Calculated properties

compound, space group, case, functional, calculated E_gap [eV]
C3H20Cl2N2O5Pt, P-1, at 2 GPa, r²SCAN+D3(BJ), 2.38
monoclinic calcium metavanadate, "C2/m, monoclinic", +1.2% biaxial strain parallel to (001), DFT-r2SCAN, 3.12